[ωB97M-V//r2SCAN+rVV10] H-capped germanium (100)-(2×1) surface, one H on each atom of the dimers, reaction Ge-H* + SiH3Cl → Ge-SiH3* + HCl, 1.28 nm² periodic slab model (remark: not checked against measurements): reaction energy (from the separated reactants to the adsorbed products) = 0.30 eV, reaction energy (from the separated reactants to the separated products) = 0.51 eV, desorption energy of the gaseous product = 0.21 eV
[r2SCAN+rVV10//rev-vdW-DF2] Mo(cyclo-CCHCHCHCH)* → Mo* + cyclo-CCHCHCHCH* on Mo(111) (remark: this method puts whole depositions too far uphill): reaction energy (each species adsorbed separately) = 0.27 eV
[RPBE//rev-vdW-DF2] the reaction SiClN(C(CH3)(NCH(CH3)2))(CH(CH3)2)* → iPr-amd* + SiCl* on Si-terminated NiSi2(111), iPr-amd: N,N'-diisopropylacetamidinate (remark: not checked against measurements): reaction energy (each species adsorbed separately) = -0.09 eV
[ωB97M-V//r2SCAN+rVV10] amorphous HfO₂ with 6.7 OH per 100 Å² of surface, reaction MoO2Cl2 → MoO2Cl* + Cl* at a full inhibitor layer of butylphosphonic acid (bound by BuPO3H2 + OH* → PC4H10O3* + H2O; 3.3 per nm²), 1.19 nm² periodic slab model (remark: not checked against measurements; one patch of a glass that a learned potential made): reaction energy (from the separated reactants to the adsorbed products) = -1.01 eV
[rev-vdW-DF2] loss of one Cl atom from adsorbed SiHCl₃ to the surface, forming SiHCl₂* and Cl*, on Si-terminated WSi₂(112) in the tetragonal phase (remark: not checked against measurements): reaction energy (each species adsorbed separately) = -1.37 eV
[rev-vdW-DF2//r2SCAN+rVV10] otherwise hydrogen-covered silicon (001)-(2×1) surface with SB steps in the rebonded configuration, reaction PH2* + H* → PH* + H2(g) (elimination from an adsorbed fragment; the group's H leaves with the other site's H) at two neighbouring rebonded atoms at a step's foot (Si-PH2 and Si-H), 4.73 nm² simulation cell (remark: not checked against measurements): reaction energy (to the separated products, at the best site found) = 1.29 eV
[rev-vdW-DF2] Cl loss from SiH₂Cl* to give SiH₂* and Cl* on Si-terminated C49-TiSi₂(021) (a axis shortest, b axis longest) (remark: not checked against measurements): reaction energy (each species adsorbed separately) = -0.33 eV
[RPBE//rev-vdW-DF2] Al(CH₃)₃Br* → Al(CH₃)₂Br* + CH₃* on Al-terminated Al₃Ti(110) (remark: this method puts whole depositions too far uphill; an adsorbate has partly split): reaction energy (each species adsorbed separately) = -0.17 eV
[RPBE//r2SCAN+rVV10] otherwise hydrogen-terminated 4H-SiC(0001̄) surface with steps one bilayer high, reaction Br* + H* → HBr(g) (recombinative desorption) at two neighbouring atoms of a step's edge (Si-Br and Si-H), 2.62 nm² simulation cell (remark: not checked against measurements; a structure isn't fully relaxed; its electronic state is in doubt): reaction energy (to the separated products) = 3.39 eV, desorption energy of the gaseous product = -0.03 eV
[rev-vdW-DF2//r2SCAN+rVV10] clean W(110) surface, reaction PhCOOH → C7H5O2* + H* (by O-H scission; PhCOOH = benzoic acid), 1.13 nm² periodic slab model (remark: not checked against measurements): reaction energy (from the separated reactants to the adsorbed products, with the surface annealed) = -5.00 eV
[r2SCAN+rVV10] amorphous SiO₂ with 4.1 OH per 100 Å² of surface, reaction [C2H3O2]* + MoF6 → F* + [C2H3O2]MoF5 at a full inhibitor layer of acetic acid (bound by AcOH + OH* → C2H3O2* + H2O; 3.4 per nm²), 1.45 nm² periodic slab model (remark: not checked against measurements; one patch of a glass that a learned potential made; the separated products may be too high; the slab has a lower form): reaction energy (from the separated reactants to the separated products) = -0.19 eV
[rev-vdW-DF2//r2SCAN+rVV10] TiN (100), bare, reaction SiMe3(OMe) → C4H11OSi* + H* (by C-H scission, with the H going to the surface's N; SiMe3(OMe) = methoxytrimethylsilane), 1.16 nm² periodic slab model (remark: not checked against measurements): reaction energy (from the separated reactants to the adsorbed products) = -0.01 eV
[rev-vdW-DF2 on r2SCAN+rVV10 geometries] a-MgSiO₃, reaction Mg-O + HF → Mg-F + H-O of one molecule with one Mg-O bond, site-averaged over 3 representative bonds (remark: the same calculation in r2SCAN+rVV10 missed its lab check on reaction energies; a learned potential made the glass; the search is unsure in glasses with a metal; many such bonds gave no path; at some sites the attacked bond doesn't fully break): reaction energy (from the free gas and the empty glass, negative if favourable) = -0.13 eV
[optB88-vdW//rev-vdW-DF2] reaction Mo(N(CH3)2)2(NH)* → Mo(N(CH3)2)(NH)* + N(CH3)2* on Mo/N-terminated β-Mo2N(001) (remark: this method puts whole depositions too far uphill): reaction energy (each species adsorbed separately) = 0.04 eV
[r2SCAN+rVV10//rev-vdW-DF2] decomposition of chemisorbed or physisorbed Co(CH₂CHCH₂) to surface-bound Co(CH₂CHCH) and H on Co/Si-terminated CoSi(100) (remark: this method puts whole depositions too far uphill; the slab's lower magnetic state isn't used): reaction energy (each species adsorbed separately) = 0.53 eV
[rev-vdW-DF2] reaction cyclo[C(CH2CH3)CH2CH2CHCH]* → EtCpH* + H* on Al/Ir-terminated IrAl(110), EtCpH: 1-ethylcyclopentadiene (remark: not checked against measurements): reaction energy (each species adsorbed separately) = -0.65 eV